First-principles data

Compound; Space group; System; Theory; Volume [Å³ per atom]
BaMg4Ge2Si; P4/mmm, tetragonal; -; HSE06; 23.3
NbAsS; Immm, orthorhombic; uniaxial strain ε = +1.5% along [001]; HSE06; 17.2